compound, symmetry, functional, remark, excess enthalpy over a mechanical mixture of C2/m NiPt and C2/m CoPt [meV per atom]
CoNiPt2, "P-1, No. 2", HSE06, doubtful: it includes the strain energy of another functional's geometry, -22.60